PBE run on C1 Ge4 Sn1 [#156] finished: B_0 = 62 GPa
PET-MAD-S 1.6+D3(BJ) (machine-learned potential) run on calcium cadmium iodide CaCdI4 [#10] finished: B_0 = 15 GPa
LDA run on rock-salt LiCl [Fm-3m] finished: B_0 = 43 GPa [observed: bulk modulus 29.8 GPa (rocksalt, 293 K)]
GFN1-xTB (tight binding) run on Co2 Ge1 Ni2 Si3 [#6] finished: B_0 = 133 GPa
PBE run on zinc blende GaAs finished: B_0 = 60 GPa [observed: bulk modulus 75.5 GPa (300 K, adiabatic)]
PBE run on sodium tantalum niobium oxide Na2TaNbO6 [#146] finished: B_0 = 78 GPa
PET-MAD-S 1.6 (machine-learned potential) run on Ge1 Nb1 Se1 Ta1 [#1] finished: B_0 = 160 GPa
rigid-ion Morse (force field) run on magnesium zinc tin oxide Mg3ZnSn2O8 [#166] finished: B_0 = 151 GPa
PET-OMat-S (machine-learned potential) run on hafnium aluminum germanide Hf8AlGe3 [#89] finished: B_0 = 127 GPa
SevenNet-l3i5 (machine-learned potential) run on Co3 Ge2 Nb2 Si1 Ta1 [#38] finished: B_0 = 205 GPa
PET-OMat-S+D3(BJ) (machine-learned potential) run on β-Sn3N4 [#176] finished: B_0 = 113 GPa [observed: Sn3N4 (γ, spinel, Fd-3m): bulk modulus 149 GPa (equation of state)]
PBE+D3(BJ) run on zinc-blende CdSe [F-43m] finished: B_0 = 49 GPa [observed: CdSe (P63mc): bulk modulus 53 GPa]
MACE-MPA-0 (machine-learned potential) run on Bi1 Na1 O6 Sn1 Ti1 [#146] finished: B_0 = 124 GPa
PBE run on Cu2 In2 S1 Se3 [#5] finished: B_0 = 56 GPa
PBEsol run on indium gallium antimonide InGa3Sb4 [#215] finished: B_0 = 49 GPa
MACE-MPA-0 (machine-learned potential) run on yttrium niobium oxide YNbO4 [#4] finished: B_0 = 129 GPa
MACE-MPA-0+D3(BJ) (machine-learned potential) run on Ge1 O7 Si1 Y2 [#8] finished: B_0 = 128 GPa
MACE-MPA-0+D3(BJ) (machine-learned potential) run on magnesium zinc oxide Mg2Zn3O5 [#160] finished: B_0 = 133 GPa
SevenNet-0 (machine-learned potential) run on indium aluminum oxide InAlO3 [#161] finished: B_0 = 161 GPa
PBEsol run on C4 Si3 Sn1 [#215] finished: B_0 = 196 GPa
SevenNet-0 (machine-learned potential) run on La2InScO6 [R3] finished: B_0 = 114 GPa
PET-OMat-S (machine-learned potential) run on Ca-Ag compound CaAg [#166] finished: B_0 = 36 GPa
PET-OMat-S (machine-learned potential) run on MnFe2Ni9 [P4/mmm] finished: B_0 = 168 GPa
SevenNet-l3i5 (machine-learned potential) run on Au-Cu-Sn compound AuCuSn2 [#58] finished: B_0 = 75 GPa